Task: estimate the ωB97M-V//PBE0-D3(BJ) result for the gas-phase reaction Mg(OMe)2 + NH3 → Mg(NH2)(OMe) + MeOH (remark: not checked against measurements).
Answer: ΔG_rxn at 500 K and 1 bar 42 kJ mol⁻¹ and ΔG_rxn at 700 K and 1 bar 35 kJ mol⁻¹